Calculated properties

formula & space group & system & theory & calculated largest E_g near the Fermi energy [eV] & calculated HOMO-LUMO energy gap ΔE_HL [eV] \\
\hline
Sr2PH & P3m1 & Ca substitutional on Sr (Ca(Sr)) (6-fold site), 1 out of 18 & HSE06@PBE & 2.348 & 2.348 \\
InGa2Al3As6 & P1 & neutral O interstitial, 24-atom cell & HSE06 & 1.537 & 1.537 \\